crystal & symmetry & theory & result \\
\hline
Rb$_{4}$LiCd$_{3}$F$_{12}$ & Im$\bar{3}$m & DFT-HSE06 & theoretical energy gap 0.00 eV \\
Pd(NO$_{3}$)$_{2}$ & P2$_{1}$/c & r²SCAN+rVV10 shifted to the HSE06 gap & direct optical absorption onset E$_{onset}$ at 1 μm⁻¹ 3.71 eV; theoretical optical absorption onset relative to E$_{g}$ 0.17 eV; direct optical absorption onset E$_{onset}$ at 10 μm⁻¹ 3.81 eV; direct absorption coefficient at 589 nm 0.00 per μm; ideal solar cell efficiency η (thickness L = 0.5 μm, direct absorption) 0.7 % \\